First-principles data

transition-state theory on r²SCAN+rVV10 gives (cyclopentadienyl)tris(dimethylamido)hafnium adsorbed on a full inhibitor layer of methanethiol (bound by MeSH → CH3S* + ½ H2; 8.1 per nm²) on bare W(110) (1.48 nm² cell, gas at 10 Pa) (remark: not checked against measurements; with estimated vibrations) a log₁₀ of the equilibrium fractional surface coverage of the undissociated molecule at 250 °C, reactions excluded of -8.9.